{"compound": "α-gallium nitride", "system": "As atom occupying a N lattice site, defect conc. 1E20/cm³, charge 0", "method": "PBEsol (partly with r²SCAN force constants) + T-matrix and Boltzmann transport", "remark": "the same calculation in r2SCAN missed its lab check", "average phonon-defect scattering rate at 1 THz [ns⁻¹]": 0.092, "average phonon-defect scattering rate at 1.5 THz [ns⁻¹]": 0.62, "average phonon-defect scattering rate at 2 THz [ns⁻¹]": 3.2, "average phonon-defect scattering rate at 3 THz [ns⁻¹]": 110, "average phonon-defect scattering rate at 4 THz [ns⁻¹]": 65, "average phonon-defect scattering rate at 6 THz [ns⁻¹]": 55}
{"compound": "hydroxylated MgO(111) with 13.1 bridging OH/nm², plus 4.4 adsorbed HF/nm²", "system": "0.92 nm² supercell", "method": "HSE06//r²SCAN+rVV10", "remark": "a rebuilt layer, which a real surface needn't reach", "valence band maximum of the slab's upper half relative to vacuum [eV]": -7.09, "vacuum-referenced CBM projected on the upper half of the slab [eV]": -1.45}